DFT results

1. GaAs (gallium arsenide) (space group F$\bar{4}$3m, cubic), substitutional Be on the Ga site at the Ga-core vacancy-type Frank partial, b = 1/3⟨111⟩, line direction ⟨110⟩, stacking fault on (111), lowest-energy core structure found, one defect per 16.0 Å of dislocation line: HSE06 on r²SCAN geometries (remark: not checked against measurements; includes the potential of a charged line, which depends on the cell) ε(+1/-1) − E$_{VBM}$,bulk at the core 0.44 eV
2. amorphous Ga-Zn oxide (Ga:Zn = 1:5), Zn atom (with a share of the trapped electrons; neighbours O at 1.93, 1.97 and 2.16 Å; nearest metal Zn at 2.38 Å; 1.95 Å from the defect) at an O vacancy (charge 0; the missing O was bonded to 5 Zn; nearest metals Zn at 1.9 Å, Zn at 2.0 Å, Zn at 2.1 Å, Zn at 2.4 Å and Zn at 2.6 Å): LAK ΔSCF on r²SCAN geometries (remark: not checked against measurements; a learned potential made the glass) Zn 2p XPS binding energy shift vs. the mean over Zn atoms in the defect-free film -0.08 eV